Simulation summary

crystal, symmetry, case, functional, result, lab value
CaSeO3, P21/c, "P substituting for O (site 2 of 3), 1 in 24", hybrid DFT (HSE06), unit-cell parameter a 6.553 Å; lattice constant b 6.912 Å; cell parameter along the c axis 8.286 Å; mean distance between the dopant and the closest atom 2.169 Å; volumetric strain based on volume per atom 4.989 %, -
barium palladium phosphide (BaPd2P), "I41/amd, No. 141", "Zn_Pd defect, 1 in every 16 substituted", DFT (r2SCAN), unit-cell parameter a 5.152 Å; cell parameter along the c axis 15.53 Å; average distance from the dopant site to its 4 nearest neighbors 2.375 Å; volumetric strain based on volume per atom -0.347 %, -
Zr8Al4CN3, "P-3m1, No. 164", "Pb_Al defect (site 2 of 2), 1 in every 12 substituted", DFT (r2SCAN), unit-cell parameter a 3.269 Å; cell parameter along the c axis 28.96 Å; average distance from the dopant site to its 12 nearest neighbors 3.159 Å; volumetric strain based on volume per atom 0.653 %, -
hafnium zirconium vanadium sulfide (HfZrVS6), -, sheet, DFT (PBEsol), unit-cell parameter a 6.035 Å; z_max − z_min of the atomic positions 2.889 Å, -
Ti2Fe2IrRhAl2, P-4m2, -, DFT (r2SCAN), unit-cell parameter a 4.197 Å; cell parameter along the c axis 5.934 Å, -
MgTiPdIn intermetallic, "P4mm, No. 99", -, DFT (r2SCAN), unit-cell parameter a 3.094 Å; cell parameter along the c axis 7.578 Å, -
LiNbO3-type ZnSnO3, R3c, "Sc substituting for Zn, 1 in 8", DFT (r2SCAN), unit-cell parameter a 5.314 Å; cell parameter along the c axis 14.15 Å; average distance from the dopant site to its 3 nearest neighbors 2.045 Å; volumetric strain based on volume per atom 2.098 %, -
HfZr3Co4, Pmmm, -, DFT (r2SCAN), unit-cell parameter a 3.144 Å; lattice constant b 4.453 Å; cell parameter along the c axis 8.960 Å, -
ordered WS0.25Te1.75, "Cm, No. 8", "Bi_Te defect (site 2 of 7), 1 in every 14 substituted", r2SCAN+rVV10, unit-cell parameter a 28.65 Å; lattice constant b 3.505 Å; cell parameter along the c axis 6.065 Å; average distance from the dopant site to its 3 nearest neighbors 2.866 Å; volumetric strain based on volume per atom -0.031 %, -
YPtAg2 intermetallic, "I4/mmm, No. 139", -, DFT (r2SCAN), unit-cell parameter a 4.055 Å; cell parameter along the c axis 9.167 Å, -
nickel silicide (Ni31Si12), "P321, No. 150", -, DFT (r2SCAN), unit-cell parameter a 6.596 Å; cell parameter along the c axis 12.16 Å, "a = 6.671, c = 12.288 Å (hexagonal, X-ray diffraction)"
HfZr3O8, I-42m, "Nb substituting for Zr (site 2 of 2), 1 in 12", DFT (r2SCAN), unit-cell parameter a 5.079 Å; cell parameter along the c axis 10.39 Å; average distance from the dopant site to its 4 nearest neighbors 2.007 Å; volumetric strain based on volume per atom -0.380 %, -